{"compound": "amorphous InGaZnO4", "system": "O atom (bonded to 2 Ga and 1 Zn; 3.73 Å from the defect) at interstitial H (charge +1; as a hydroxyl; nearest metals Ga at 2.5 Å, Ga at 2.6 Å, In at 2.6 Å, Ga at 2.9 Å and Zn at 3.1 Å)", "method": "HSE06 on r2SCAN geometries", "remark": "such values missed their lab check; a learned potential made the glass", "electric quadrupole coupling constant C_Q of the O-17 nucleus [MHz]": 4.92}